Computed values

We ran r2SCAN ΔSCF on r2SCAN+rVV10 geometries on a surface Zn atom (bonded to 3 O, and to O of the adsorbate; 1.2 Å below the adsorbate-free surface's top heavy atom; one of 2 alike) beside intact adsorbed HCOOH on hydroxylated wurtzite ZnO(0001) (5.6 bridging OH/nm²) (adsorbate coverage of 0.92 per nm²) (remark: the slab has an unscreened polarization field; at best metastable, as a reacted form is lower; a bond of the surface opens) and found that its final-state (screening) part of the Zn 2p3/2 shift (relative to the substrate's own line) is 0.26 eV.